Calculated properties

At the r2SCAN+rVV10 level, a Si atom (bonded to C and 2 Cl, and to 2 O of the surface) of intact adsorbed Si(nPr)Cl3 on hydroxylated (-111) surface of monoclinic ZrO2 with 4.5 bridging OH groups per nm² (surface coverage 0.75 nm⁻²) (remark: partly dissociated, with a bond stretched by over 18%; at best metastable, as a reacted form is lower; a bond of the surface opens) shows a silicon–carbon bond length of 1.91 Å, a minimum bond distance r_min(Si–Cl) of 2.24 Å, a d_max(Si–Cl) of 2.26 Å, a shortest Si–O_surf bond distance of 1.74 Å, a longest adsorbate–surface Si–O bond of 1.79 Å and a height above the topmost non-hydrogen atom of the adsorbate-free surface of 1.1 Å.